Computed values

crystal, symmetry, theory, "T_c (iso. Eliashberg, r2SCAN) [K]"
Sc₂Co₃Ge₅, Cmc2₁, isotropic Eliashberg theory in r2SCAN, 0.5